Computed values

According to rev-vdW-DF2, a (100) surface slab of AgIn (~7 Å thick, indexed on the ordered crystal's axes, outermost In replaced by Sn) (remark: doubtful: this method may have relaxed the cell to another structure than the given one) has a near-Fermi-level density of states (DOS, window half-width ≈ 0.2 eV) of 0.416 states/eV per atom.
According to rVV10, a sheet of NiPS4 (C2/m) (1 layer) has a near-Fermi-level density of states (DOS, window half-width ≈ 0.2 eV) of 0.362 states/eV per atom and a maximum local spin moment of 0.626 Bohr magnetons.